According to LDA, Ga2YLaO6 in #164 has a computed band gap of 2.37 eV. At the PBE+D3(BJ) level, ZrTe2 in P-3m1 (+3% biaxial strain in the (0001) plane, other dimensions held) shows a mean distance to the closest neighbouring atom of 2.910 Å, a shortest Zr–neighbor distance in the first coordination shell of 2.910 Å and a d_max from Zr to its first coordination shell of 2.910 Å. At the PET-MAD-S 1.6 (machine-learned potential) level, ordered Ga0.5Al0.5Sb in #115 (on the lattice of GaAlBi2) shows a compression modulus of 33 GPa. At the PET-OMat-S (machine-learned potential) level, NbMoS4 in #65 shows a mean atomic volume of 19.5 Å3/atom. At the GGA-PBE level, a nanosheet of ordered AlSe0.5S0.5 (on the lattice of Ga2SeS) (remark: doubtful) shows an IP of 5.86 eV. According to GGA-PBE, Co2PtNi9 in P4/mmm has a D(E) averaged from about 0.4 eV below to about 0.4 eV above EF of 1.441 states/eV per atom, a DOS spin polarization near EF of -66.36 % and a largest atomic spin magnetic moment of 1.779 μ_B. At the SCAN level, W2NbCN2 in #187 (-0.8% biaxial strain in the (0001) plane) shows a D(E) averaged from about 0.2 eV below to about 0.2 eV above EF of 0.276 states/eV per atom. According to rigid-ion Morse (force field), orthorhombic perovskite MgTiO3 in Pnma has a relative energy vs. the C2/m polymorph of -72.93 meV/atom.